monoclinic C8H12 in C2/c, #15, at 6 GPa; HSE06+D3(BJ); mean electron effective mass 0.94 m_e
cubic CaHgKSb in P-43m, #215; LDA; hole mass (harmonic mean over directions) 0.271 m_e